RbAsCl6 (R-3), element: Rb
functional: PBEsol, harmonic
lowest q = 0 optical phonon frequency ω calculated with PBEsol (imaginary frequencies given as negative): 36 cm-1
highest Γ-point phonon frequency without LO-TO splitting (PBEsol): 315 cm-1
minimum phonon wavenumber over wave vectors that double the unit cell (DFT-PBEsol, negative when imaginary): 7 cm-1
largest imaginary phonon frequency from PBEsol (shown as negative, 0 if none): 0 cm-1
ω_max (PBEsol phonons): 345 cm-1
centroid of the PBEsol phonon density of states: 158 cm-1

SrPtP2 (Cmcm, #63)
functional: DFT-r2SCAN
cell volume per atom: 21.2 Å^3/atom

Cs2CrCl6 (I4/mmm, #139)
functional: r2SCAN+rVV10
formation enthalpy: -1.83 eV/atom

Sb(SO4)F (P21/m, #11)
functional: r2SCAN+rVV10
formation enthalpy: -1.61 eV/atom

RbBaIrH6 (P63mc, #186)
functional: DFT-r2SCAN
magnetization M: 0.00 Bohr magnetons per atom

TaWO5(ClO2) (P-1, #2)
functional: DFT-r2SCAN
cell volume per atom: 14.4 Å^3/atom

ordered Zr2.5Ti0.5Te (C2, #5)
functional: DFT-r2SCAN
density: 7.08 g/cm3
energy relative to the most stable decomposition products: 45 meV/atom
cohesive energy: 5.23 eV/atom
DOS at the Fermi level: 0.73 per eV per atom

NiGa5 (I4/mcm, #140)
functional: DFT-r2SCAN
formation enthalpy: -0.15 eV/atom

CaTaVO6 (P1, #1)
functional: DFT-r2SCAN
electronic dielectric constant: 4.28

Ni8Bi8SI2 (Pmmn, #59)
functional: r2SCAN+rVV10
free-carrier plasma frequency along the direction where it is highest: 3.39 eV
range of the plasma energy ħω_p over all directions (highest minus lowest): 2.69 eV

Pd5HgSb (P4/mmm, #123)
functional: DFT-r2SCAN
density: 11.64 g/cm3
energy relative to the most stable decomposition products: 9 meV/atom
cohesive energy: 3.68 eV/atom
DOS at the Fermi level: 0.32 per eV per atom

RbNaSe2 (P63/mmc)
functional: r2SCAN+rVV10
formation enthalpy: -1.02 eV/atom